At the PBE level, WTiN2 [P3m1] (on the lattice of WMoN2) shows an average nearest-neighbour interatomic distance of 2.154 angstrom and a ⟨dNN⟩ (Ti site, 6-fold coordination) of 2.188 angstrom.

At the PBEsol level, RbAgCuBr₄ [P4₂/mmc, No. 131] (under biaxial strain of +2% in the (100) plane, other dimensions fixed) shows an average nearest-neighbour interatomic distance of 2.622 angstrom, a shortest Br–X distance (X in the first shell) of 2.439 angstrom and a distance from Br to its farthest first-shell neighbor of 2.651 angstrom.

According to r²SCAN+D3(BJ), AuGaS₂ [P3m1, No. 156] (constrained to the InGaS₂ lattice) has an average nearest-neighbour interatomic distance of 2.346 angstrom and a ⟨dNN⟩ (Au site, 4-fold coordination) of 2.361 angstrom.

According to PBE, RhPtCu₆ [P6̄m2, No. 187] (under biaxial strain of +2% in the (101̄0) plane, other dimensions fixed) has an average nearest-neighbour interatomic distance of 2.639 angstrom, a shortest Cu–X distance (X in the first shell) of 2.621 angstrom and a distance from Cu to its farthest first-shell neighbor of 2.758 angstrom.

According to PBEsol, CuFePt2F12 [P-1] (-2.25% uniaxial strain along [100], other dimensions held) has an average nearest-neighbour interatomic distance of 1.954 angstrom, a shortest Cu–X distance (X in the first shell) of 2.004 angstrom and a distance from Cu to its farthest first-shell neighbor of 2.043 angstrom.

At the PBE level, Ba₃ZrTi₂O₉ [Pmm2, No. 25] (strained +1.12% in shear between [010] and [100]) (remark: doubtful: the cell may not be fully relaxed) shows an average nearest-neighbour interatomic distance of 2.130 angstrom, a shortest Ti–X distance (X in the first shell) of 1.811 angstrom and a distance from Ti to its farthest first-shell neighbor of 2.061 angstrom.

According to PBEsol, a freestanding sheet of HfSnS₄ has an average nearest-neighbour interatomic distance of 2.540 angstrom, a thickness between the outermost atoms of 2.924 angstrom, an a of 3.614 angstrom, a cell length b of 6.342 angstrom and a ⟨dNN⟩ (S site, 3-fold coordination) of 2.559 angstrom.

According to PBEsol, NbTa3 [P4/mmm] (on the lattice of NbMo3) has an average nearest-neighbour interatomic distance of 2.738 angstrom and a ⟨dNN⟩ (Ta site, 8-fold coordination) of 2.738 angstrom.

According to PBEsol, CsRe2P2 [I4/mmm] (on the lattice of CsMn2P2) has an average nearest-neighbour interatomic distance of 2.606 angstrom and a ⟨dNN⟩ (Re site, 4-fold coordination) of 2.412 angstrom.

At the PBE level, Ag₂ScAlO₄ [P6̄m2, No. 187] (constrained to the Ag₂GaAlO₄ lattice) shows an average nearest-neighbour interatomic distance of 2.024 angstrom and a ⟨dNN⟩ (Sc site, 6-fold coordination) of 2.051 angstrom.

At the PBE level, WMoO₆ [Cmm2, No. 35] (under uniaxial strain of +1.5% in the [010] direction, other dimensions fixed) shows an average nearest-neighbour interatomic distance of 1.785 angstrom, a shortest Mo–X distance (X in the first shell) of 1.740 angstrom and a distance from Mo to its farthest first-shell neighbor of 1.792 angstrom.

According to PBEsol, PbGeSSe [Pmc2₁, No. 26] (under biaxial strain of -1.5% in the (010) plane, other dimensions fixed) has an average nearest-neighbour interatomic distance of 2.520 angstrom, a shortest Pb–X distance (X in the first shell) of 2.831 angstrom and a distance from Pb to its farthest first-shell neighbor of 3.483 angstrom.

At the PBEsol level, rocksalt CaSe (strained +1.12% in shear between [001] and [110]) shows an average nearest-neighbour interatomic distance of 2.938 angstrom, a shortest Ca–X distance (X in the first shell) of 2.938 angstrom and a distance from Ca to its farthest first-shell neighbor of 2.938 angstrom.

At the LDA level, CdIn2Te4 [I-4] (on the lattice of CdGa2Te4) shows an average nearest-neighbour interatomic distance of 2.740 angstrom and a ⟨dNN⟩ (In site, 4-fold coordination) of 2.748 angstrom.

According to PBE, PtFe [R3̄m, No. 166] (strained +3% in shear between [0001] and [11̄00]) has an average nearest-neighbour interatomic distance of 2.679 angstrom, a shortest Fe–X distance (X in the first shell) of 2.679 angstrom and a distance from Fe to its farthest first-shell neighbor of 2.736 angstrom.

At the PBE level, Na₃AsP₂H₁₈ [P3̄m1, No. 164] (under biaxial strain of +1.5% in the (101̄0) plane, other dimensions fixed) shows an average nearest-neighbour interatomic distance of 1.662 angstrom, a shortest As–X distance (X in the first shell) of 1.635 angstrom and a distance from As to its farthest first-shell neighbor of 1.635 angstrom.